Calculated properties

Compound & Symmetry & System & Method & Remark & net magnetic moment μ [μB/atom] & lab value \\
\hline
MnAu4 & C2/m & - & vdW-DF-C09 & not the ground state & 0.00 & MnAu4 (Ni4Mo type, I4/m): saturation moment per atom = 0.83 μB (extrapolated to 0 K) \\
MgTaNi2 & Fm-3m & constrained to the MgTaRu2 lattice & LDA & - & 0.00 & - \\
InCrO2 & R-3m & +1.5% biaxial strain in (11-20), no Poisson relaxation & r²SCAN & - & 0.75 & - \\
V2Fe3Al & P4/mmm & - & r2SCAN+rVV10 & - & 0.17 & - \\
Ni3Rh & Pm-3m & - & PBEsol & - & 0.64 & - \\
EuMn2Bi2 & P-3m1 & - & HSE06 & not the ground state & 3.40 & - \\
MoRu3Co2 & P-6m2 & - & rMS-RPBEl & - & 0.48 & - \\
EuMg2Au & Cmcm & - & HSE06 & - & 1.79 & - \\
VPd2Ag & Fmmm & - & r²SCAN & - & 0.00 & - \\
FeSnF6 & R-3 & - & PBEsol & - & 0.51 & - \\
Fe6InPb5 & Imm2 & - & r²SCAN & - & 1.32 & - \\
ReFeNi & P3m1 & - & PBEsol & not the ground state & 0.62 & - \\
Cu2SnSiO6 & Pmm2 & constrained to the Cu2SnGeO6 lattice & v2-sregTM & - & 0.20 & - \\
Sr8Co3Ru & Pm-3m & - & PBEsol & doubtful & 0.18 & - \\
Ag2CoAl3 & P4/mmm & - & HSE06 & - & 0.17 & - \\
chi-WCo3 & - & ε_[0001] = -2%, uniaxial & LDA+SOC & - & 0.11 & - \\
V2Co3 & I4/mmm & under 8 GPa & AM05 & - & 0.35 & - \\
YMnPb & P63/mmc & - & HSE06 & - & 1.54 & - \\
CuNiO2 & C2/m & (001) plane strained biaxially by +0.5% & HSE06 & doubtful & 0.25 & - \\